Simulation summary

At the HSE06 on r²SCAN geometries level, a Zn atom (bonded to 3 O; to 4 O without the defect; 1.74 Å from the defect) at an O vacancy (charge 0; the missing O was bonded to 1 Ga and 2 Zn; nearest metals Zn at 1.3 Å, Ga at 1.6 Å, Zn at 1.7 Å, Zn at 3.4 Å and Ga at 3.5 Å) in gallium zinc oxide (amorphous, 1 Ga per 2 Zn) (remark: such values missed their lab check; a learned potential made the glass) shows a ⁶⁷Zn quadrupole coupling constant (C_Q) of -9.5 MHz.

According to HSE06 on r²SCAN geometries, a Zn atom (bonded to 4 O at 1.91 to 2.09 Å) in gallium zinc oxide (amorphous, 1 Ga per 5 Zn) (defect-free, melt-quenched sample 4) (remark: such values missed their lab check; a learned potential made the glass) has a ⁶⁷Zn quadrupole coupling constant (C_Q) of 27.4 MHz.

According to HSE06 on r²SCAN geometries, a Zn atom (bonded to 4 O; 3.67 Å from the defect) at an O vacancy (charge +2; the missing O was bonded to 4 Zn; nearest metals Zn at 1.9 Å, Zn at 2.2 Å, Zn at 2.5 Å, Zn at 2.5 Å and Zn at 3.3 Å) in indium zinc oxide (amorphous, 1 In per 5 Zn) (remark: such values missed their lab check; a learned potential made the glass; the sign means little, as η is near 1) has a ⁶⁷Zn quadrupole coupling constant (C_Q) of 17.9 MHz.